Compound; Space group; Case; Theory; Remark; Result
ZnO; P63mc; Sn on Zn's site at the threading screw (c-type) dislocation, Burgers vector [0001], line along [0001], lowest core structure found, one defect per 10.4 Å of line; r2SCAN; -; "nearest-neighbor distance of Sn at the dislocation core, charge state +2 2.03 Å; Loewdin partial charge of the tin atom at the dislocation core, for overall defect charge +2 1.58 e; distance of the lowest-energy site from the dislocation core centre, charge state +2 1.7 Å; excess Voronoi volume of its most stable site in the clean dislocation core, for charge state +2 7.7 %"
interstitial Sn in Si-rich a-SiN:H (13 at.% H); -; defect charge +4, energetically preferred site of each cell, arithmetic mean over cells; r2SCAN; "this method missed its lab check; the glass is a bond-switching model; charge or spin leaves the guest in some cells"; shortest interatomic distance from Sn 2.24 Å